{"compound": "As2Se3", "system": "nanosheet", "method": "HSE06@PBE", "remark": "doubtful: the step to a band edge, which was taken from another method's bands, may not hold here", "theoretical bandgap [eV]": 1.23}
{"compound": "PbCa3", "space_group": "Pm-3m, No. 221", "system": "under biaxial strain of -1% in the (110) plane", "method": "WC", "theoretical bandgap [eV]": 0.00}
{"compound": "KCs2AsI6", "space_group": "Fm-3m, No. 225", "method": "r²SCAN", "theoretical bandgap [eV]": 2.37}
{"compound": "PbGa4Te7", "space_group": "P-3m1", "method": "r²SCAN+D3(BJ)", "theoretical bandgap [eV]": 0.00}